We ran PBEsol on HSE06 geometries on Ga_P in zinc-blende indium(III) phosphide (charge +3, spin 1/2, about Cs symmetry, nucleus: P with 4 In at 2.54 to 2.56 Å, 7.23 Å from the atom with the most spin, mean of 2 alike) (remark: this charge is never the stable one; the isotropic part lacks core polarization; in a test radical the isotropic part was over 25% off the all-electron value) and found that its isotropic ³¹P hyperfine coupling constant is 19.9 MHz and its ³¹P dipolar HFC A_dip (A∥ = A_iso + 2A_dip) is 6.10 MHz.